DFT results

| Compound | Space group | System | Method | Result |
|---|---|---|---|---|
| PbSiGe2 | P3m1, #156 | [0001] axis strained uniaxially by -2.25% | r2SCAN+rVV10 | near-Fermi-level density of states (DOS, window half-width ≈ 0.2 eV) 0.090 states/eV per atom |
| RhAgCd2 | Fm-3m, #225 | - | SCAN | near-Fermi-level density of states (DOS, window half-width ≈ 0.2 eV) 0.431 states/eV per atom; Fermi-surface average of v_F 7.590 10⁵ m/s |